{"compound": "elementary step SiHBr3* → SiHBr2* + Br* over the silicon-terminated (021) facet of C49-phase TiSi2 (axis convention a < c < b)", "method": "r²SCAN+rVV10//rev-vdW-DF2", "remark": "not checked against measurements", "energy change of the surface reaction, each species adsorbed on its own [eV]": -1.55}
{"compound": "F-covered monoclinic HfO2(-111), 18.3 F atoms/nm²", "system": "ligand transfer F* + SiCl2(CH3)2 → Cl* + SiFCl(CH3)2, which hands Cl to a top Hf atom (originally bonded to 5 F and 3 O), A = 1.31 nm² per surface cell", "method": "rev-vdW-DF2//r²SCAN+rVV10", "remark": "not checked against measurements; the ligand ends on another atom; the starting site has a lower form; the surface is metastable, as it has a lower form", "reaction energy from the separated reactants to the separated products [eV]": 0.02}
{"compound": "reaction Al(EtCp)I2* → Al(EtCp)I* + I* on Al/Co-terminated CoAl(110)", "method": "optB88-vdW//rev-vdW-DF2", "remark": "this method puts whole depositions too far uphill; a bond is so stretched that an adsorbate may be little more than its pieces", "energy change of the surface reaction, each species adsorbed on its own [eV]": -0.10}
{"compound": "dimerized Si(100)-(2×1) with one terminal Si-H bond per dimer atom", "system": "etch step (*O)(*Si)(*SiH)SiH + H2O2(g) → (*Si)(*SiH)SiH(OH) + *OOH (H2O2 breaking the Si-O back bond; O inserted in one of its back bonds), 1.18 nm² slab model", "method": "r²SCAN+rVV10", "remark": "not checked against measurements", "energy of reaction (infinitely separated reactants to product) [eV]": 0.29}
{"compound": "cleavage of iodine from surface-bound AlFI3, with AlFI2 and I both staying adsorbed, on Al3Ti(110) terminated by aluminum", "method": "r²SCAN+rVV10//rev-vdW-DF2", "remark": "this method puts whole depositions too far uphill", "energy change of the surface reaction, each species adsorbed on its own [eV]": -0.93}
{"compound": "pristine Ru(0001)", "system": "reaction Ru(dmbd)(CO)3 → C9H9O3Ru* + H* (by C-H scission; Ru(dmbd)(CO)3 = tricarbonyl(2,3-dimethylbutadiene)ruthenium) at a full inhibitor layer of 3-hexyne (bound by hexyne → C6H9* + ½ H2; 3.2 per nm²), less one molecule per cell,, slab cell with a surface area of 1.57 nm²", "method": "optB88-vdW//r²SCAN+rVV10", "remark": "not checked against measurements; a product has no bond to the surface, and might desorb", "energy change of reaction from isolated reactants to adsorbed products [eV]": 0.62}
{"compound": "the reaction CH3N(C)CH2* → CH3N(C)CH* + H* on Co(0001)", "method": "rev-vdW-DF2", "remark": "not checked against measurements", "energy change of the surface reaction, each species adsorbed on its own [eV]": -0.02}
{"compound": "Si2H6* → 2 SiH3* on Si-precovered Mo(110) (10.7 Si/nm²)", "system": "lateral cell area: 1.12 nm²", "method": "optB88-vdW//rev-vdW-DF2", "remark": "not checked against measurements", "energy change of the surface reaction, each species adsorbed on its own [eV]": -1.21}
{"compound": "the reaction hfac* + N2H4* → Hhfac* + NH2NH* on Rh(211)", "system": "Hhfac: hexafluoroacetylacetone (enol), hfac: hexafluoroacetylacetonate", "method": "RPBE//rev-vdW-DF2", "remark": "not checked against measurements", "energy change of the surface reaction, each species adsorbed on its own [eV]": -0.44}
{"compound": "reaction Al(N(CH3)2)(EtCp)* → Al(N(CH3)2)* + (EtCp)* on Al/Ni-terminated NiAl(110)", "method": "optB88-vdW//rev-vdW-DF2", "remark": "this method puts whole depositions too far uphill", "energy change of the surface reaction, each species adsorbed on its own [eV]": 0.90}
{"compound": "the reaction MoO2* → MoO* + O* on Si-terminated tetragonal MoSi2(112) precovered with 12.1 O per nm²", "system": "1.24 nm² cell", "method": "rev-vdW-DF2", "remark": "this method puts whole depositions too far uphill; the surface itself rearranges; the layer rearranges into a higher form than its reference, and a lower one may exist; an adsorbed atom has sunk below the surface; the layer has a lower arrangement that the search missed; may include a further rebuilding of the surface; the products may have a lower form, or attract", "energy change of the surface reaction, each species adsorbed on its own [eV]": 0.31}
{"compound": "pristine Cu(111)", "system": "reaction [C2H3O2]* + Ta(NMe2)5 → NMe2* + [C2H3O2]Ta(NMe2)4* (Ta(NMe2)5 = pentakis(dimethylamido)tantalum) at a full inhibitor layer of acetic acid (bound by AcOH → C2H3O2* + ½ H2; 6.7 per nm²), less one molecule per cell,, slab cell with a surface area of 1.48 nm²", "method": "optB88-vdW//r²SCAN+rVV10", "remark": "not checked against measurements; a product has no bond to the surface, and might desorb; a surface atom is drawn up, over an unknown barrier", "energy change of reaction from isolated reactants to adsorbed products [eV]": -1.05}